Computed values

Crystal & Space group & System & Method & Result \\
\hline
SnAl$_2$S$_4$ & P4$_3$2$_1$2 & - & r2SCAN+rVV10 & volume 23 A^3/atom \\
Rh$_2$Os$_3$NiTa$_2$ & P4mm & (001) slab, no spin & DFT-r2SCAN & surface energy σ 2.8 J m⁻² \\